Calculated properties

NaMgB13C in Ima2; r2SCAN+rVV10; compression modulus: 187 GPa